HSE gives a Fe interstitial (Feᵢ) in beta-silicon nitride (charge +2, spin 2, about Ci symmetry, nucleus: Si with 4 N at 1.72 to 1.78 Å, 3.47 Å from the atom with the most spin, mean of 2 alike, the highest in isotropic coupling's size of 3 such) (remark: the isotropic part lacks core polarization) an isotropic hyperfine constant a(²⁹Si) of 0.38 MHz and an anisotropic HF interaction constant b for ²⁹Si (defined by A∥ = a + 2b) of -0.33 MHz.

DD-PBE0 on HSE06 geometries gives Al on Si's site next to a vacancy of Si in diamond cubic Si (space group Fd-3m) (charge -2, spin 1/2, about C2h symmetry, nucleus: Si with 3 Si at 2.35 to 2.41 Å and 1 Al at 2.74 Å, with the most spin, mean of 4 alike) (remark: the isotropic part lacks core polarization) an isotropic hyperfine constant a(²⁹Si) of -134 MHz and an anisotropic HF interaction constant b for ²⁹Si (defined by A∥ = a + 2b) of -14.1 MHz.

HSE predicts that an oxygen–silicon divacancy (V(O)–V(Si)) in α-quartz silica (space group P3₂21) (charge +1, spin 1/2, about C1 symmetry, nucleus: Si with 4 O at 1.57 to 1.90 Å, 1.9 Å from the atom with the most spin) (remark: this charge is never the stable one; the isotropic part lacks core polarization) has an isotropic hyperfine constant a(²⁹Si) of 10.9 MHz and an anisotropic HF interaction constant b for ²⁹Si (defined by A∥ = a + 2b) of -1.04 MHz.

r2SCAN on HSE06 geometries predicts that Cu on Si's site in 4H-SiC (space group P63mc) (4H polytype, charge -2, spin 1/2, on the hexagonal site of Si, about Cs symmetry, nucleus: Si with 4 C at 1.82 to 1.90 Å, 3.08 Å from the atom with the most spin, mean of 4 alike) (remark: the isotropic part lacks core polarization) has an isotropic hyperfine constant a(²⁹Si) of 11.9 MHz and an anisotropic HF interaction constant b for ²⁹Si (defined by A∥ = a + 2b) of -0.35 MHz.

PBEsol on HSE06 geometries gives the F-vacancy pair (F(O)–V(N)) in sinoite (disilicon dinitride oxide) (charge +1, spin 1/2, about C1 symmetry, nucleus: Si with 1 O at 1.61 Å and 2 N at 1.70 to 1.73 Å, with the most spin) (remark: this charge is never the stable one; the isotropic part lacks core polarization) an isotropic hyperfine constant a(²⁹Si) of -339 MHz and an anisotropic HF interaction constant b for ²⁹Si (defined by A∥ = a + 2b) of -26.4 MHz.